We ran HSE on hexagonal scandium nickel silicide Sc2Ni3Si(10-10) surface (space group No. 194) (12.8 Å film) and found that its workfunction is 3.6 eV.
We ran HSE on a Ni dopant on a Zn site (site 3 of 3) in tetragonal calcium zinc aluminum germanide Ca2Zn4AlGe3 (space group No. 115) (1 in 16) and found that its substitution energy is -1.0 eV.
When orthorhombic indium nickel oxide InNiO3(1 0 0) surface (space group No. 62) (10.6 Å film) is calculated with r²SCAN (remark: doubtful: two programs disagree under PBEsol), the largest on-site spin moment is 0.996 μB.
When tetragonal nickel copper telluride NiCuTe(0 0 1) surface (space group No. 129) (11.5 Å film) is calculated with HSE (remark: doubtful: it includes the strain energy of another functional's geometry), the specific surface energy is 0.4 J/m^2.